{"compound": "Hf3InO", "space_group": "Cmcm", "system": "-3% biaxial strain in the (001) plane", "method": "MACE-MPA-0 (machine-learned potential)", "energy difference ΔE with respect to the unstrained lattice [meV/atom]": 22.41, "⟨σ_∥⟩ (tension positive) [GPa]": -7.284}
{"compound": "tetragonal ruthenia", "space_group": "#136", "system": "under +3% shear between [110] and [001]", "method": "PET-OMAD-S (machine-learned potential)", "energy difference ΔE with respect to the unstrained lattice [meV/atom]": 2.943, "σ_shear [GPa]": 3.067}
{"compound": "orthorhombic Ti2Ni3", "space_group": "#63", "system": "uniaxial strain ε = +3% along [100]", "method": "MACE-MPA-0 (machine-learned potential)", "energy difference ΔE with respect to the unstrained lattice [meV/atom]": 4.765, "axial stress under uniaxial loading (tensile positive) [GPa]": 3.795}
{"compound": "monoclinic Cd4S3Se", "space_group": "#6", "system": "under +1.5% shear between [100] and [001]", "method": "Stillinger-Weber (force field)", "energy difference ΔE with respect to the unstrained lattice [meV/atom]": 0.711, "σ_shear [GPa]": 0.565}